Simulation summary

When a defect pair of magnesium at the gallium position and oxygen at the arsenic position (MgGa–OAs) in zinc-blende gallium arsenide (charge -2, Cs symmetry, local vibrational mode: the highest of 3) is calculated with r²SCAN, the harmonic ¹⁶O → ¹⁸O isotope shift for the defect O atom is -27.5 cm^-1.
We ran r²SCAN on a defect pair of fluorine at the oxygen position and interstitial hydrogen (F$_{O}$–H$_{i}$) in cubic MgO (magnesium oxide) [Fm$\bar{3}$m] (charge 0, C3v symmetry, local vibrational mode: the highest of 2, 2-fold degenerate) and found that its H→D isotope shift of the defect's harmonic vibrational frequency is -458.5 cm^-1 and its ν(H)/ν(D) (harmonic, H → D at the defect) is 1.392.
When a defect pair of boron at the carbon position and interstitial hydrogen (B$_{C}$–H$_{i}$) in 3C-silicon carbide (3C polytype, charge 0, C2v symmetry, local vibrational mode: the 2nd highest of 3, a bend or wag of H across its bond to B) is calculated with r²SCAN, the H→D isotope shift of the defect's harmonic vibrational frequency is -423.2 cm^-1 and the ν(H)/ν(D) (harmonic, H → D at the defect) is 1.374.
We ran r²SCAN on a defect pair of titanium at the hafnium position and interstitial hydrogen (Ti$_{Hf}$–H$_{i}$) in ordered Hf$_{0.5}$Zr$_{0.5}$O$_{2}$ [Pc] (polar orthorhombic phase, Hf and Zr in alternate (001) planes, charge 0, C1 symmetry, local vibrational mode: the highest of 3, mainly a stretch of O-H) and found that its H→D isotope shift of the defect's harmonic vibrational frequency is -986.7 cm^-1, its ν(H)/ν(D) (harmonic, H → D at the defect) is 1.375 and its change in harmonic vibrational frequency on ¹⁸O labelling of one ¹⁶O lying 0.97 Å from the H of the defect is -11.3 cm^-1.